Calculated properties

[CCSD(T)//ωB97X-D3(BJ)] gaseous V(NH2)2, name: diamidovanadium (remark: not checked against measurements): vertical ionization energy = 7.27 eV, adiabatic ionization energy = 6.89 eV, vertical electron affinity = 0.28 eV
[ωB97X-D3(BJ)] gaseous Mo(MeCp)(CO)2(NO)⁻, doublet, anion of: dicarbonyl(methylcyclopentadienyl)(nitrosyl)molybdenum: shortest Mo-C distance (center to ligand) = 1.932 Å, longest Mo-C distance (center to ligand) = 2.417 Å, Mo-N distance = 1.893 Å, C-Mo-C angle = 80 degrees, smallest C-Mo-MeCp angle = 125 degrees, largest C-Mo-MeCp angle = 127 degrees
[rev-vdW-DF2] EtI adsorbed on bare Co(0001), coverage 1.19 per nm², reacted: split into C2H5 (on Co) and I (on Co), 1 I-C bond opened (remark: the same calculation in r2SCAN+rVV10 missed its lab check; other products may be lower): reactive adsorption energy from the gas (negative if exothermic) = -2.32 eV
[r²SCAN ΔSCF] melt-quenched amorphous InGaZnO4 (quench rate 270 K/ps), Zn atom (neighbours O at 1.92, 1.94 and 2.00 Å; H at 1.62 Å; nearest metal Ga at 2.98 Å; 1.62 Å from the defect) at interstitial H (charge -1; as H on metal; nearest metals Zn at 1.6 Å, In at 1.8 Å, Ga at 2.5 Å, Zn at 3.0 Å and In at 3.2 Å) (remark: not checked against measurements; a learned potential made the glass; usually not the lowest form at this charge; without the cell's charged background, about 0.2 eV higher per unit of positive charge): core-level Zn 2p binding-energy shift (relative to its element's mean in the defect-free film) = 0.07 eV
[DD-PBE0 on HSE06 geometries] zinc-blende Si0.5Ge0.5, point defect C_i, an ordered alloy, charge +1, spin 1/2, about C2v symmetry, nucleus: Si with 4 Ge at 2.33 to 2.41 Å, 3.49 Å from the atom with the most spin, mean of 2 alike (remark: sensitive to the k-mesh; rough, as it's sensitive to the k-mesh; the isotropic part lacks core polarization): isotropic ²⁹Si hyperfine coupling a = -30.9 MHz, axial ²⁹Si hyperfine coupling b (A∥ = a + 2b) = -3.52 MHz
[r²SCAN+rVV10] slab model of the tetragonal ZrO2 (001) surface (P42/nmc, free-standing, 4 cation layers), indexed on a 3.6 × 3.6 × 5.2 Å cell, in-plane lattice relaxed, with areas as cut, bare (remark: not checked against measurements; the film left that phase as it relaxed, and what it became depends on the search): mean cation Bader charge in cation layer 1 (counted from the surface, mean of both faces) = 2.62 e, mean cation Bader charge in cation layer 2 (counted from the surface, mean of both faces) = 2.66 e
[rev-vdW-DF2] CH3N(C)CH* → CH3NC* + CH* on Ni(111): N-C distance in the transition state (breaking bond) = 1.85 Å, magnitude of the transition state's imaginary frequency (rigid slab) = 431 cm-1, net Bader charge on the adsorbate in the transition state = -0.65 e, zero-point correction to the forward barrier = -0.06 eV
[PBE0-D3(BJ)//ωB97X-D3(BJ)] reaction Li(OH)(g) → Li(g) + OH(g) (remark: not checked against measurements): bond dissociation energy at 0 K = 4.10 eV
[RPBE ΔSCF on r²SCAN+rVV10 geometries] clean (111) surface of rhodium, Co atom (in C10H10Co2O4; bonded to 4 C, and to 3 Rh of the surface) of reacted dicobalt hexacarbonyl tert-butylacetylene (split into C10H10Co2O4 (on Rh) and 2 × CO (on Rh)), coverage 1.01 per nm² (remark: not checked against measurements; other products may be lower; less sure for a transition metal in a compound): core-level Co 2p3/2 binding-energy shift (relative to Co bonded to 5 C and Co in gaseous CCTBA, after adding the adsorbate-free surface's work function) = -2.93 eV
[HSE06-D3(BJ)//r²SCAN+rVV10 with a CCSD(T) cluster correction] OH-terminated amorphous SiO2 (4.1 OH nm⁻²), etch step (*O)3SiF + FNO(g) → (*O)2SiF2 + *ONO (FNO breaking the Si-O back bond), at the Si that starts bonded to F at 1.58, O at 1.60, O at 1.61 and O at 1.63 Å, whose 1.60 Å bond breaks, 1.45 nm² cell (remark: not checked against measurements; one patch of a glass that a learned potential made; one site of one small amorphous model; the reference surface relaxed to a lower form; the surface is metastable, as it has a lower form): adsorption energy before reaction (negative if bound) = -0.40 eV, reaction energy (from the separated reactants to the product) = 0.05 eV
[ωB97X-D3(BJ)] gas-phase ligand-exchange reaction WOCl4 + Si2H6 → WH(O)Cl3 + SiH3SiH2Cl: W-H distance (new bond in the first product) = 1.69 Å, W-H Mayer bond order (new bond in the first product) = 0.91, Hirshfeld charge on the W in the first product = 0.64 e, Si-Cl distance (new bond in the second product) = 2.06 Å, Si-Cl Mayer bond order (new bond in the second product) = 1.11, Hirshfeld charge on the Si at the reaction site in the second product = 0.25 e
[LDA] wurtzite AlN containing 33.3 at.% lanthanum relative to total cations, (0001) film at 0% biaxial strain, one quasi-random Al32La16N48 cell (remark: the same calculation in r2SCAN+rVV10 missed its lab check): optical permittivity perpendicular to c = 6.67, optical permittivity along c = 6.60